Relaxed structures from a DFT study of these cases:
- C on O's site with added H near the interface of amorphous Al2O3 on bixbyite In2O3(001)
- C on O's site near the interface of amorphous Al2O3 on bixbyite In2O3(001)

They can include metastable forms and reference structures, such as a clean host or a free molecule. Learned potentials proposed many of the starting structures, and made any amorphous part.

A periodic cell (Al44CHIn48O137, charge +6, net moment 1 μB), relaxed in r2SCAN:
231
Lattice="10.1571 0 0 0 10.1571 0 0 0 26.5713" pbc="T T T"
O 6.54 4.139 0.047
O 1.63 1.272 0.115
O 1.935 4.439 0.195
O 3.941 9.582 0.358
In 7.912 2.756 1.097
In 0.143 4.984 1.146
In 2.818 7.856 1.082
In 0.267 9.883 1.125
In 5.367 0.631 1.243
In 7.667 7.793 1.17
In 2.743 2.808 1.314
In 5.447 5.481 1.34
O 9.342 1.297 2.072
O 1.309 6.47 2.148
O 6.369 9.144 2.132
O 4.245 4.079 2.218
O 4.104 6.827 2.419
O 1.784 9.208 2.429
O 8.771 4.168 2.468
O 9.141 8.701 2.475
O 3.735 1.372 2.555
O 6.557 1.808 2.598
O 6.884 6.394 2.556
O 1.399 3.713 2.689
In 7.863 0.168 3.302
In 2.721 5.294 3.347
In 10.009 2.707 3.662
In 0.531 7.783 3.651
In 5.582 7.817 3.688
In 4.97 2.709 3.76
In 2.716 0.195 4
In 7.838 5.25 4.065
O 8.776 1.297 4.843
O 1.382 1.735 4.8
O 6.474 3.725 4.809
O 9.15 6.833 4.79
O 4.039 8.755 4.782
O 6.834 9.24 4.849
O 3.701 4.178 4.911
O 1.776 6.388 4.905
O 9.246 4.049 5.249
O 1.292 9.136 5.205
O 4.13 1.379 5.283
O 6.342 6.474 5.252
In 0.173 0.514 6.162
In 2.704 2.745 6.181
In 7.802 2.712 6.166
In 5.242 4.942 6.222
In 0.196 5.608 6.179
In 2.695 7.814 6.212
In 7.783 7.805 6.163
In 5.249 9.985 6.168
O 6.359 1.372 7.136
O 9.208 9.136 7.132
O 1.291 4.084 7.185
O 4.119 6.462 7.274
O 1.722 1.318 7.539
O 6.803 4.117 7.513
O 8.763 6.372 7.52
O 9.111 1.734 7.606
O 6.424 8.761 7.605
O 3.664 9.235 7.564
O 4.018 3.699 7.683
O 1.374 6.847 7.671
In 7.763 0.172 8.3
In 2.688 5.279 8.401
In 0.49 2.731 8.653
In 5.566 2.664 8.655
In 4.879 7.848 8.719
In 9.934 7.798 8.676
In 2.656 0.202 9.034
In 7.809 5.218 8.977
O 9.124 3.665 9.805
O 6.414 6.787 9.763
O 1.272 8.818 9.842
O 6.775 1.217 9.912
O 4.023 1.727 9.897
O 8.655 9.194 9.86
O 1.716 4.195 9.957
O 3.616 6.412 10.145
O 6.383 3.978 10.205
O 1.212 1.406 10.305
O 9.171 6.461 10.325
O 4.041 9.149 10.357
In 5.291 5.485 11.048
In 10.155 10.049 11.138
In 5.215 0.511 11.243
In 2.658 2.718 11.179
In 7.768 2.655 11.153
In 0.105 4.903 11.194
In 7.664 7.781 11.17
In 2.564 7.903 11.215
O 4.118 4.121 12.141
O 9.11 1.342 12.325
O 1.306 6.451 12.334
O 6.2 9.069 12.291
O 8.685 4.11 12.496
O 8.967 8.795 12.514
O 6.394 1.789 12.625
O 6.579 6.252 12.564
O 1.517 9.275 12.62
O 1.332 3.635 12.675
O 3.589 1.415 12.757
In 2.672 5.183 13.244
In 7.624 0.107 13.398
O 3.65 7.425 13.542
In 0.269 7.836 13.637
In 9.897 2.737 13.705
In 4.903 2.771 13.748
In 2.447 0.316 14.048
In 5.807 7.644 13.953
In 7.752 5.124 14.06
O 8.899 6.767 14.507
C 3.208 8.114 14.621
O 3.764 4.365 14.76
O 0.9 1.4 14.973
O 7.087 8.906 14.975
O 6.472 3.503 15.102
O 2.048 7.666 15.133
O 5.509 1.07 15.225
O 8.399 1.223 15.169
O 9.167 3.945 15.205
O 6.252 6.155 15.403
O 4.194 8.489 15.449
O 9.856 8.982 15.543
Al 8.386 7.969 15.684
Al 6.927 1.914 15.799
Al 9.827 0.504 15.911
O 3.067 0.777 16.17
Al 4.617 10.098 16.223
O 1.549 3.648 16.268
Al 5.982 4.72 16.337
Al 3.109 4.513 16.358
Al 10.086 4.477 16.549
Al 1.811 1.893 16.736
O 0.135 6.162 16.806
Al 1.57 7.113 16.827
O 2.841 6 17.134
O 4.604 3.887 17.178
O 7.441 4.821 17.384
O 8.233 7.806 17.434
O 0.413 0.986 17.477
O 7.052 1.945 17.558
O 5.429 9.664 17.695
O 9.613 3.678 18.126
O 1.159 8.223 18.161
Al 7.704 6.331 18.285
O 2.38 2.655 18.382
Al 7.835 3.35 18.39
H 1.893 5.382 18.381
Al 9.602 8.043 18.614
Al 4.086 3.15 18.708
Al 6.325 0.717 18.803
Al 5.444 8.229 18.912
O 6.168 6.59 19.039
Al 0.93 3.486 19.141
O 3.757 7.782 19.054
Al 0.568 0.638 19.267
O 1.626 5.12 19.306
O 4.82 1.677 19.408
Al 2.31 8.592 19.543
O 8.901 6.723 19.578
O 9.457 9.538 19.561
O 6.731 3.851 19.659
O 2.206 0.159 19.769
O 4.099 4.512 19.845
O 6.517 9.348 19.814
O 7.595 1.394 20.008
O 0.221 2.179 20.119
Al 3.075 6.094 20.176
Al 5.927 5.374 20.523
O 1.895 7.389 20.751
Al 8.047 9.826 20.768
Al 3.979 0.942 20.909
Al 6.529 2.587 20.98
O 4.622 6.566 21.143
Al 8.554 6.735 21.354
Al 9.288 2.219 21.589
Al 3.806 4.021 21.607
O 3.084 2.412 21.65
O 7.269 5.653 21.666
O 3.841 9.499 21.724
O 5.58 1.274 21.786
O 5.504 3.971 21.846
O 2.57 5.189 21.85
O 7.897 8.34 21.855
O 9.135 0.5 22.027
O 7.848 3.031 22.052
O 9.992 6.091 22.107
Al 4.253 7.826 22.258
Al 1.534 6.581 22.371
O 0.277 3.264 22.48
O 1.503 0.636 22.759
Al 1.751 2.373 22.85
Al 6.966 4.276 23.11
O 2.665 7.803 23.163
Al 9.973 4.796 23.349
Al 2.933 9.831 23.289
Al 10.154 10.088 23.41
Al 5.757 1.159 23.549
Al 7.04 8.314 23.466
O 5.33 7.824 23.624
O 0.205 8.414 23.956
O 7.009 10.055 24.001
O 4.136 0.746 24.088
O 6.172 2.753 24.126
O 1.237 5.664 24.127
O 8.482 4.638 24.175
O 6.187 5.44 24.203
O 1.789 2.958 24.519
O 8.023 7.343 24.495
O 9.609 1.021 24.763
Al 1.916 7.925 24.899
O 2.268 9.639 24.893
Al 4.909 6.45 24.969
O 4.098 4.647 25.055
Al 2.361 4.66 25.133
Al 8.008 0.404 25.411
Al 7.538 5.739 25.357
Al 5.304 3.378 25.524
Al 9.473 7.779 25.467
O 3.289 7.008 25.642
Al 0.521 2.235 25.651
Al 3.278 0.623 25.809
O 6.101 6.764 26.349
O 8.686 9.189 26.324
O 4.247 2.135 26.372
O 0.897 7.987 26.393
O 6.989 1.252 26.487
O 9.609 3.288 26.495
O 8.877 6.326 26.567

A periodic cell (Al44CHIn48O137, charge +5), relaxed in r2SCAN:
231
Lattice="10.1571 0 0 0 10.1571 0 0 0 26.5713" pbc="T T T"
O 6.559 4.163 0.036
O 8.879 6.338 0.001
O 1.637 1.278 0.131
O 1.936 4.437 0.2
O 3.953 9.59 0.351
In 7.92 2.768 1.111
In 2.828 7.866 1.101
In 0.272 9.893 1.142
In 0.15 4.991 1.161
In 7.678 7.803 1.188
In 5.372 0.636 1.254
In 2.75 2.813 1.33
In 5.454 5.493 1.347
O 9.345 1.309 2.071
O 1.322 6.48 2.138
O 6.378 9.153 2.135
O 4.258 4.081 2.207
O 4.117 6.83 2.422
O 1.795 9.217 2.428
O 8.777 4.178 2.47
O 9.151 8.712 2.48
O 3.743 1.376 2.551
O 6.564 1.816 2.598
O 6.896 6.397 2.552
O 1.398 3.722 2.688
In 7.869 0.177 3.322
In 2.731 5.296 3.355
In 10.016 2.714 3.683
In 0.538 7.784 3.661
In 5.597 7.822 3.705
In 4.977 2.713 3.77
In 2.727 0.2 4.01
In 7.846 5.257 4.079
O 8.787 1.307 4.847
O 1.394 1.737 4.795
O 6.489 3.722 4.808
O 9.155 6.84 4.785
O 4.048 8.768 4.759
O 3.709 4.167 4.894
O 1.773 6.389 4.886
O 6.844 9.243 4.852
O 9.249 4.054 5.248
O 6.363 6.473 5.24
O 1.296 9.143 5.192
O 4.143 1.379 5.276
In 0.186 0.515 6.179
In 2.717 2.736 6.195
In 7.809 2.719 6.194
In 5.256 4.937 6.22
In 0.196 5.611 6.193
In 2.704 7.814 6.197
In 7.795 7.806 6.184
In 5.258 9.993 6.188
O 6.366 1.385 7.148
O 9.221 9.137 7.136
O 1.295 4.072 7.169
O 4.126 6.467 7.182
O 1.736 1.308 7.538
O 6.815 4.131 7.52
O 8.759 6.371 7.519
O 3.669 9.233 7.527
O 9.128 1.735 7.603
O 1.372 6.84 7.628
O 6.435 8.767 7.602
O 4.038 3.695 7.656
In 7.776 0.177 8.32
In 2.703 5.274 8.373
In 0.503 2.726 8.674
In 5.579 2.702 8.694
In 4.878 7.818 8.694
In 9.965 7.793 8.688
In 2.669 0.174 9.039
In 7.791 5.24 9.015
O 9.123 3.663 9.806
O 6.417 6.816 9.78
O 1.324 8.776 9.837
O 6.798 1.25 9.905
O 4.036 1.721 9.876
O 1.724 4.17 9.931
O 8.691 9.205 9.867
O 3.633 6.393 9.96
O 6.371 4.042 10.246
O 1.225 1.39 10.299
O 9.19 6.456 10.286
O 4.079 9.154 10.291
In 5.257 5.593 11.145
In 5.233 0.499 11.217
In 2.678 2.707 11.175
In 7.764 2.683 11.173
In 0.132 4.908 11.182
In 7.704 7.776 11.173
In 2.675 7.853 11.231
In 0.047 10.009 11.159
O 4.165 4.031 12.103
O 6.217 9.07 12.244
O 9.127 1.313 12.338
O 1.266 6.428 12.278
O 8.737 4.1 12.506
O 6.414 1.771 12.619
O 6.792 6.257 12.552
O 8.99 8.749 12.55
O 1.533 9.259 12.568
O 3.585 1.369 12.745
O 1.385 3.646 12.67
O 4.052 6.91 12.691
In 2.772 5.257 13.157
In 7.619 0.062 13.392
In 0.33 7.793 13.636
In 4.889 2.738 13.71
In 9.956 2.727 13.654
In 5.688 7.564 13.843
In 2.432 0.298 14.035
In 7.798 5.146 14.058
O 3.669 4.285 14.738
O 9.063 6.664 14.685
O 2.262 7.491 14.78
O 7.047 8.769 14.881
O 0.95 1.447 15.036
C 2.927 8.524 14.964
O 6.411 3.441 15.109
O 5.546 0.956 15.158
O 8.392 1.145 15.21
O 9.096 3.818 15.192
O 6.195 6.096 15.372
O 9.882 8.995 15.485
Al 8.409 7.992 15.641
O 4.077 8.458 15.602
Al 6.909 1.858 15.765
Al 9.862 0.494 15.904
O 3.198 0.986 16.337
Al 3.028 4.496 16.297
Al 5.972 4.671 16.326
Al 4.614 10.126 16.252
O 1.442 3.721 16.416
Al 9.856 4.292 16.627
Al 1.806 1.91 16.784
H 3.238 6.845 16.888
O 2.623 6.097 16.951
O 4.506 4.002 17.209
O 9.827 5.899 17.286
O 7.434 4.701 17.374
O 8.209 7.908 17.413
O 0.441 0.93 17.502
O 6.94 1.897 17.538
O 5.436 9.62 17.705
Al 1.174 6.339 17.986
O 9.532 3.46 18.211
Al 7.914 6.266 18.162
Al 7.751 3.225 18.443
O 1.035 8.046 18.381
O 2.328 2.656 18.462
Al 4.039 3.135 18.7
Al 9.447 8.249 18.664
Al 6.271 0.69 18.797
O 3.756 7.714 18.94
Al 5.5 8.165 18.881
O 6.297 6.553 18.959
Al 0.914 3.534 19.175
Al 0.609 0.707 19.305
O 1.564 5.198 19.277
O 4.78 1.663 19.41
O 8.893 6.859 19.616
Al 2.342 8.565 19.553
O 9.421 9.696 19.615
O 6.667 3.85 19.666
O 2.221 0.127 19.777
O 6.505 9.344 19.837
O 4.046 4.472 19.867
O 7.548 1.445 19.97
O 0.287 2.212 20.218
Al 3.082 6.025 20.213
Al 5.989 5.408 20.476
O 2.012 7.379 20.808
Al 8.003 9.895 20.811
Al 3.986 0.938 20.916
Al 6.522 2.612 20.998
O 4.667 6.593 21.076
Al 8.564 6.792 21.372
Al 9.32 2.261 21.644
Al 3.832 3.995 21.631
O 3.104 2.396 21.691
O 7.297 5.677 21.66
O 3.847 9.498 21.725
O 5.598 1.276 21.794
O 5.522 3.998 21.862
O 2.617 5.186 21.897
O 7.896 8.388 21.888
O 7.862 3.068 22.041
O 9.097 0.551 22.073
O 10.013 6.122 22.117
Al 4.251 7.817 22.234
Al 1.563 6.578 22.409
O 0.295 3.292 22.547
O 1.495 0.635 22.762
Al 1.764 2.371 22.877
Al 6.971 4.31 23.107
O 2.679 7.814 23.19
Al 2.935 9.827 23.294
Al 9.971 4.832 23.372
Al 10.145 10.101 23.427
Al 7.03 8.331 23.487
Al 5.758 1.17 23.563
O 5.322 7.827 23.61
O 0.205 8.427 23.966
O 7 10.067 24.027
O 4.136 0.749 24.086
O 6.174 2.769 24.125
O 1.25 5.668 24.141
O 8.478 4.662 24.181
O 6.187 5.463 24.201
O 1.823 2.945 24.544
O 8.021 7.356 24.503
O 9.614 1.033 24.783
Al 1.922 7.946 24.924
O 2.264 9.66 24.9
Al 4.907 6.463 24.976
Al 2.372 4.654 25.145
O 4.107 4.66 25.064
Al 8.01 0.42 25.43
Al 7.529 5.749 25.376
Al 5.316 3.388 25.532
Al 9.47 7.792 25.478
Al 0.532 2.244 25.672
O 3.293 7.022 25.657
Al 3.282 0.637 25.816
O 6.099 6.778 26.35
O 8.683 9.201 26.332
O 4.254 2.147 26.369
O 0.893 8.002 26.401
O 6.986 1.279 26.489
O 9.611 3.304 26.493

A periodic cell (Al44CHIn48O137, charge +5), relaxed in r2SCAN:
231
Lattice="10.1571 0 0 0 10.1571 0 0 0 26.5713" pbc="T T T"
O 6.542 4.152 0.048
O 8.874 6.333 0.002
O 1.63 1.283 0.12
O 1.926 4.437 0.192
O 3.944 9.59 0.36
In 7.911 2.763 1.109
In 2.819 7.863 1.095
In 0.266 9.893 1.136
In 0.142 4.989 1.157
In 7.67 7.803 1.182
In 5.367 0.637 1.255
In 2.743 2.817 1.324
In 5.449 5.492 1.35
O 9.342 1.307 2.077
O 1.314 6.477 2.144
O 6.372 9.153 2.138
O 4.247 4.085 2.214
O 4.109 6.834 2.424
O 1.787 9.218 2.429
O 8.771 4.176 2.473
O 9.144 8.71 2.48
O 3.735 1.38 2.555
O 6.558 1.815 2.602
O 6.891 6.4 2.558
O 1.395 3.722 2.689
In 7.866 0.176 3.321
In 2.724 5.298 3.357
In 10.012 2.715 3.681
In 0.533 7.787 3.66
In 5.592 7.824 3.704
In 4.971 2.716 3.771
In 2.721 0.202 4.01
In 7.843 5.259 4.08
O 1.389 1.742 4.804
O 6.483 3.727 4.812
O 9.153 6.842 4.794
O 4.045 8.769 4.768
O 8.783 1.308 4.851
O 3.704 4.174 4.904
O 1.771 6.392 4.895
O 6.841 9.245 4.857
O 6.357 6.478 5.249
O 1.294 9.146 5.197
O 4.137 1.382 5.282
O 9.249 4.058 5.253
In 0.183 0.52 6.181
In 2.713 2.742 6.202
In 7.807 2.722 6.191
In 5.251 4.943 6.226
In 0.195 5.615 6.199
In 2.701 7.818 6.203
In 7.792 7.809 6.188
In 5.254 9.995 6.188
O 6.364 1.387 7.148
O 9.221 9.14 7.142
O 1.295 4.08 7.184
O 4.122 6.47 7.21
O 1.732 1.312 7.55
O 6.814 4.135 7.523
O 8.764 6.378 7.53
O 3.664 9.237 7.54
O 9.125 1.742 7.61
O 1.374 6.848 7.645
O 6.429 8.771 7.608
O 4.034 3.703 7.669
In 7.774 0.18 8.318
In 2.7 5.283 8.392
In 0.5 2.732 8.68
In 5.579 2.7 8.689
In 4.872 7.831 8.708
In 9.964 7.799 8.7
In 7.799 5.239 9.015
In 2.66 0.174 9.051
O 9.13 3.674 9.815
O 6.413 6.813 9.774
O 6.798 1.251 9.908
O 4.031 1.729 9.878
O 1.317 8.775 9.876
O 8.687 9.207 9.866
O 1.72 4.186 9.953
O 3.627 6.398 10.014
O 6.377 4.032 10.241
O 1.226 1.394 10.31
O 9.189 6.462 10.311
O 4.066 9.157 10.313
In 5.26 5.571 11.126
In 5.23 0.512 11.216
In 2.678 2.716 11.181
In 7.776 2.682 11.173
In 0.13 4.914 11.212
In 7.689 7.784 11.171
In 0.033 10.026 11.166
In 2.667 7.86 11.279
O 4.162 4.05 12.114
O 6.208 9.08 12.244
O 9.128 1.336 12.34
O 1.246 6.429 12.366
O 8.735 4.098 12.515
O 6.737 6.25 12.536
O 8.958 8.794 12.539
O 6.409 1.787 12.619
O 1.51 9.249 12.614
O 3.611 1.385 12.743
O 1.392 3.636 12.694
O 3.935 6.996 12.852
In 2.771 5.235 13.197
In 7.601 0.094 13.399
In 0.265 7.829 13.641
In 9.949 2.736 13.7
In 4.909 2.764 13.731
In 5.683 7.581 13.831
In 2.46 0.312 14.015
In 7.783 5.134 14.056
O 8.94 6.742 14.578
O 3.776 4.353 14.77
O 6.972 8.84 14.911
O 0.937 1.386 15.001
O 6.48 3.515 15.089
C 2.945 8.617 15.103
O 5.564 1.07 15.201
O 8.404 1.201 15.177
O 9.159 3.905 15.223
O 2.051 7.688 15.245
O 6.212 6.172 15.37
O 9.792 8.987 15.546
Al 8.307 7.978 15.652
Al 6.959 1.943 15.79
O 4.035 8.527 15.754
Al 9.837 0.502 15.91
Al 4.658 0.053 16.284
O 3.182 0.973 16.3
O 1.528 3.657 16.286
Al 5.95 4.734 16.297
Al 3.105 4.484 16.352
Al 10.065 4.463 16.563
Al 1.81 1.918 16.763
O 0.096 6.136 16.896
Al 1.55 7.037 16.91
O 4.607 3.887 17.188
O 2.82 5.931 17.213
O 7.408 4.841 17.369
O 8.194 7.829 17.42
O 0.416 0.985 17.487
O 7.053 1.964 17.563
O 5.482 9.701 17.722
O 9.587 3.682 18.151
O 1.151 8.218 18.18
Al 7.687 6.347 18.266
O 2.35 2.692 18.428
Al 7.809 3.384 18.377
H 1.927 5.337 18.425
Al 9.576 8.059 18.588
Al 4.067 3.158 18.708
Al 6.342 0.741 18.826
Al 5.453 8.255 18.92
O 6.165 6.61 19.053
O 3.762 7.819 19.06
Al 0.902 3.504 19.171
Al 0.561 0.65 19.271
O 4.823 1.7 19.427
O 1.604 5.131 19.355
O 8.882 6.744 19.569
Al 2.305 8.604 19.552
O 9.447 9.547 19.56
O 6.73 3.868 19.67
O 2.195 0.169 19.786
O 4.093 4.522 19.854
O 6.51 9.366 19.854
O 7.598 1.406 20.036
O 0.207 2.18 20.137
Al 3.067 6.096 20.191
Al 5.922 5.39 20.523
O 1.906 7.402 20.769
Al 8.048 9.829 20.78
Al 3.975 0.954 20.915
Al 6.519 2.603 20.988
O 4.614 6.577 21.15
Al 8.551 6.743 21.344
Al 9.267 2.222 21.59
Al 3.802 4.028 21.613
O 3.078 2.421 21.661
O 7.264 5.666 21.672
O 3.837 9.514 21.737
O 5.571 1.29 21.8
O 5.498 3.985 21.855
O 2.573 5.199 21.877
O 7.905 8.344 21.868
O 9.13 0.505 22.041
O 7.836 3.041 22.066
O 9.989 6.1 22.105
Al 4.245 7.838 22.261
Al 1.53 6.591 22.383
O 0.261 3.272 22.483
O 1.499 0.646 22.768
Al 1.737 2.384 22.848
Al 6.958 4.291 23.115
O 2.661 7.816 23.176
Al 2.931 9.845 23.298
Al 9.963 4.807 23.35
Al 10.152 10.097 23.42
Al 7.039 8.321 23.471
Al 5.755 1.17 23.559
O 5.327 7.834 23.627
O 0.202 8.422 23.964
O 7.007 10.063 24.008
O 4.136 0.751 24.101
O 6.165 2.766 24.136
O 1.226 5.672 24.133
O 8.475 4.651 24.18
O 6.18 5.452 24.21
O 1.782 2.967 24.517
O 8.018 7.352 24.505
O 9.607 1.03 24.773
Al 1.913 7.94 24.91
O 2.262 9.653 24.902
Al 4.904 6.462 24.976
Al 2.354 4.665 25.133
O 4.092 4.659 25.062
Al 8.006 0.412 25.419
Al 7.532 5.747 25.369
Al 5.3 3.39 25.533
Al 9.469 7.785 25.475
O 3.286 7.021 25.65
Al 0.52 2.246 25.659
Al 3.277 0.633 25.818
O 8.683 9.198 26.33
O 4.245 2.147 26.377
O 6.096 6.775 26.354
O 0.892 7.997 26.399
O 6.986 1.263 26.492
O 9.602 3.296 26.498

A periodic cell (Al44CHIn48O137, charge +7), relaxed in r2SCAN:
231
Lattice="10.1571 0 0 0 10.1571 0 0 0 26.5713" pbc="T T T"
O 6.542 4.152 0.04
O 1.629 1.28 0.122
O 1.939 4.452 0.204
O 3.939 9.589 0.35
In 7.912 2.764 1.091
In 0.142 4.993 1.145
In 2.822 7.862 1.085
In 0.269 9.884 1.121
In 5.368 0.633 1.236
In 7.667 7.798 1.168
In 2.744 2.813 1.314
In 5.448 5.485 1.339
O 9.343 1.3 2.063
O 1.312 6.473 2.148
O 6.367 9.147 2.129
O 4.249 4.081 2.217
O 4.106 6.829 2.421
O 1.786 9.21 2.429
O 8.775 4.168 2.465
O 9.142 8.704 2.474
O 3.738 1.373 2.551
O 6.561 1.81 2.593
O 6.888 6.396 2.554
O 1.404 3.715 2.692
In 7.864 0.169 3.289
In 2.726 5.294 3.34
In 10.014 2.702 3.649
In 0.533 7.784 3.644
In 4.974 2.707 3.749
In 5.588 7.815 3.68
In 2.723 0.191 3.991
In 7.842 5.246 4.056
O 8.782 1.289 4.835
O 1.386 1.728 4.794
O 6.478 3.72 4.803
O 9.158 6.826 4.785
O 4.047 8.75 4.781
O 6.843 9.236 4.844
O 3.704 4.174 4.909
O 1.781 6.38 4.906
O 9.249 4.042 5.244
O 6.347 6.47 5.249
O 1.302 9.128 5.203
O 4.137 1.373 5.28
In 0.178 0.504 6.144
In 7.808 2.702 6.147
In 7.792 7.797 6.145
In 2.709 2.736 6.165
In 5.249 4.933 6.206
In 0.203 5.598 6.162
In 2.704 7.804 6.199
In 5.258 9.977 6.152
O 6.369 1.358 7.126
O 9.219 9.124 7.124
O 1.294 4.076 7.179
O 4.128 6.447 7.271
O 1.728 1.305 7.536
O 6.806 4.102 7.503
O 8.773 6.36 7.515
O 9.115 1.723 7.597
O 6.437 8.749 7.597
O 3.677 9.216 7.565
O 4.02 3.683 7.682
O 1.389 6.844 7.678
In 7.773 0.159 8.277
In 2.694 5.261 8.379
In 5.575 2.647 8.63
In 0.494 2.717 8.629
In 4.901 7.829 8.699
In 9.94 7.785 8.654
In 2.669 0.182 9.015
In 7.819 5.198 8.955
O 9.133 3.645 9.795
O 6.429 6.768 9.759
O 8.665 9.182 9.847
O 6.789 1.19 9.904
O 4.045 1.689 9.876
O 1.265 8.806 9.87
O 1.725 4.181 9.952
O 3.624 6.379 10.142
O 6.392 3.953 10.193
O 1.229 1.379 10.298
O 9.198 6.446 10.324
O 4.05 9.111 10.365
In 5.303 5.459 11.027
In 7.776 2.635 11.129
In 2.685 2.694 11.13
In 7.697 7.761 11.144
In 0.003 10.045 11.114
In 5.236 0.479 11.22
In 0.107 4.873 11.177
In 2.557 7.857 11.173
O 4.132 4.089 12.121
O 9.126 1.323 12.317
O 6.232 9.036 12.287
O 1.343 6.423 12.374
O 8.679 4.097 12.488
O 9.028 8.794 12.491
O 6.421 1.756 12.615
O 1.311 3.548 12.641
O 6.592 6.22 12.55
O 3.627 1.392 12.728
O 1.691 9.188 12.764
In 2.641 5.049 13.235
In 7.654 0.097 13.392
In 0.284 7.822 13.641
In 9.855 2.73 13.706
In 4.944 2.755 13.724
O 3.683 7.042 13.873
In 5.903 7.636 13.924
In 2.412 0.467 14.047
In 7.75 5.109 14.059
O 8.872 6.782 14.476
O 3.713 4.206 14.747
C 3.311 7.846 14.784
O 0.856 1.427 14.993
O 7.119 8.916 14.983
O 6.481 3.53 15.102
O 4.184 8.738 15.13
O 5.513 1.115 15.23
O 8.396 1.221 15.168
O 9.154 3.947 15.207
O 2.124 7.865 15.263
O 6.221 6.172 15.415
O 9.879 8.975 15.538
Al 8.409 7.962 15.7
Al 6.941 1.943 15.802
Al 9.812 0.495 15.931
O 3.031 0.821 16.137
Al 4.599 0.032 16.226
O 1.522 3.658 16.288
Al 3.105 4.481 16.342
Al 5.988 4.734 16.359
Al 10.064 4.481 16.557
O 0.117 6.173 16.746
Al 1.779 1.918 16.777
Al 1.536 7.117 16.878
O 2.855 6.027 17.006
O 4.602 3.906 17.189
O 7.449 4.832 17.393
O 8.233 7.812 17.445
O 0.392 0.988 17.493
O 7.043 1.955 17.557
O 5.371 9.667 17.681
O 9.605 3.695 18.14
O 1.119 8.215 18.195
Al 7.687 6.343 18.304
O 2.373 2.68 18.395
Al 7.826 3.351 18.414
H 1.936 5.367 18.352
Al 4.086 3.174 18.727
Al 9.566 8.07 18.659
Al 6.3 0.729 18.804
Al 5.404 8.231 18.924
O 6.139 6.599 19.028
O 3.711 7.775 19.033
Al 0.922 3.514 19.16
Al 0.538 0.659 19.294
O 1.633 5.158 19.271
O 4.799 1.683 19.406
O 8.878 6.735 19.598
Al 2.284 8.607 19.568
O 9.423 9.567 19.579
O 6.7 3.865 19.656
O 2.174 0.173 19.762
O 6.49 9.359 19.799
O 4.083 4.535 19.857
O 7.568 1.412 19.998
O 0.205 2.208 20.132
Al 3.058 6.119 20.2
Al 5.906 5.389 20.532
O 1.871 7.407 20.771
Al 8.014 9.852 20.785
Al 3.986 0.964 20.93
Al 6.523 2.607 20.988
O 4.612 6.602 21.137
Al 8.536 6.751 21.379
Al 9.291 2.24 21.619
Al 3.792 4.039 21.624
O 3.079 2.428 21.658
O 7.249 5.668 21.666
O 3.828 9.511 21.714
O 5.585 1.284 21.79
O 2.556 5.213 21.847
O 5.491 3.986 21.85
O 7.872 8.36 21.858
O 9.118 0.519 22.033
O 7.846 3.056 22.046
O 9.978 6.099 22.117
Al 4.25 7.845 22.272
Al 1.515 6.603 22.395
O 0.282 3.28 22.497
O 1.492 0.646 22.751
Al 1.751 2.38 22.867
Al 6.957 4.29 23.118
O 2.663 7.823 23.171
Al 2.919 9.841 23.288
Al 9.966 4.809 23.365
Al 10.148 10.096 23.414
Al 7.031 8.329 23.481
Al 5.753 1.169 23.559
O 5.323 7.841 23.636
O 0.204 8.418 23.95
O 7.005 10.069 24.006
O 4.127 0.755 24.079
O 6.165 2.768 24.123
O 1.234 5.675 24.133
O 8.472 4.644 24.18
O 6.18 5.458 24.203
O 1.793 2.966 24.531
O 8.022 7.348 24.491
O 9.608 1.03 24.765
Al 1.915 7.944 24.909
O 2.252 9.661 24.892
Al 4.904 6.462 24.976
Al 2.359 4.673 25.142
O 4.095 4.659 25.054
Al 8.008 0.414 25.415
Al 7.531 5.745 25.364
Al 5.3 3.389 25.525
Al 9.469 7.784 25.466
O 3.284 7.019 25.646
Al 0.52 2.241 25.659
Al 3.272 0.634 25.81
O 8.682 9.196 26.322
O 4.246 2.143 26.368
O 6.098 6.775 26.352
O 0.892 8.001 26.396
O 6.984 1.265 26.483
O 9.609 3.3 26.493
O 8.876 6.333 26.566
